Simulation summary

antiperovskite Sr$_{3}$BiN; r2SCAN+rVV10 and r2SCAN; strongest Raman line efficiency 0 ×10⁻⁹ per cm per sr; total Raman efficiency 0 ×10⁻⁹ per cm per sr; mean electronic permittivity 9.28
15R-SiC; DFT-r2SCAN; electron Frohlich coupling 0.334; electron polaron binding 41 meV; electron polaron mass 0.39 m_e; hole Frohlich coupling 0.590; hole polaron binding 72 meV; hole polaron mass 1.3 m_e
BaLaAuS$_{3}$ (Cmcm), electron carriers; HSE06 with spin–orbit coupling; highest power factor over relaxation time (with a coefficient of at least 100 microvolt per K, 300 K) 4.9 ×10¹⁰ W/(m K² s)
Ca2GaGeN (P21/m), electrons; HSE06 with spin–orbit coupling; highest power factor over relaxation time (300 K) 13 ×10¹⁰ W/(m K² s); highest power factor over relaxation time (600 K) 30 ×10¹⁰ W/(m K² s); highest power factor over relaxation time (900 K) 45 ×10¹⁰ W/(m K² s)
HgZnTe$_{2}$ (Pmn2$_{1}$), temperature: 300 K; r2SCAN+rVV10; frequency below which heat is carried (50%) 44 cm-1; frequency below which heat is carried (90%) 80 cm-1
Cs2UCl5F (Cm); r2SCAN+U (remark: has imaginary modes); most imaginary phonon frequency -22 cm-1; highest phonon frequency 513 cm-1; highest longitudinal phonon frequency at gamma 513 cm-1
BiCu$_{2}$O$_{2}$(PO$_{4}$) (Pnma); DFT-r2SCAN; mean on site force constant (Bi) 192 N/m; mean on site force constant (Cu) 199 N/m; mean on site force constant (P) 945 N/m; mean on site force constant (O) 276 N/m
Sr5As4 (Cmce); r2SCAN+rVV10; rms displacement at 298 K (Sr, a) 0.100 Å; rms displacement at 298 K (Sr, b) 0.110 Å; rms displacement at 298 K (Sr, c) 0.105 Å; rms displacement at 298 K (As, a) 0.101 Å; rms displacement at 298 K (As, b) 0.102 Å; rms displacement at 298 K (As, c) 0.103 Å
V$_{3}$OF$_{5}$ (C2/m); r2SCAN+U; rms displacement along one axis at 0 K (V) 0.040 Å; rms displacement along one axis at 0 K (O) 0.057 Å; rms displacement along one axis at 0 K (F) 0.061 Å
indium beta-alumina (InAl$_{11}$O$_{17}$), temperature: 600 K; DFT-r2SCAN; frequency below which heat is carried (50%) 144 cm-1; frequency below which heat is carried (90%) 391 cm-1
Zn$_{2}$Sn$_{2}$SbAs$_{3}$ (C2), electron carriers; HSE06 with spin–orbit coupling; Seebeck coefficient at 300 K (doping 1e+18 per cm³) -121 μV/K; Seebeck coefficient at 300 K (doping 1e+19 per cm³) -46 μV/K; Seebeck coefficient at 300 K (doping 1e+20 per cm³) -50 μV/K
Ba3V2O8 (R-3m), holes; HSE06 with spin–orbit coupling; Seebeck coefficient at 900 K (doping 1e+18 per cm³) 852 μV/K; Seebeck coefficient at 900 K (doping 1e+19 per cm³) 654 μV/K; Seebeck coefficient at 900 K (doping 1e+20 per cm³) 456 μV/K; Seebeck coefficient at 900 K (doping 1e+21 per cm³) 260 μV/K
InAl4S7 (Pmn21), at 600 K; DFT-r2SCAN; cubic forces at classical thermal displacements percent of harmonic 25; four phonon percent of heat carrying phonons scattering 19; tunnelling percent of conductivity 15
MgGaAlTe2Se2 (C2); r2SCAN and r2SCAN+rVV10 (remark: signs depend on the cell's orientation); Pockels coefficient (r41) -0.30 pm/V; Pockels coefficient (r63) -0.24 pm/V
La4Cu4O4Se3S (P4mm); DFT-r2SCAN; static dielectric constant 20.1
La$_{4}$N$_{2}$Te$_{3}$ (Pnma); r2SCAN+rVV10; rms displacement at 298 K (Te, a) 0.100 Å; rms displacement at 298 K (Te, b) 0.110 Å; rms displacement at 298 K (Te, c) 0.098 Å